DFT results

LiMg2Ni3H9 (space group P-3m1) was studied in HSE06 hybrid DFT (remark: doubtful: it includes the strain energy of another functional's geometry), where its excess enthalpy over a mechanical mixture of Pm-3m LiNiH3 and Pm-3m MgNiH3 equals -19.22 meV atom⁻¹.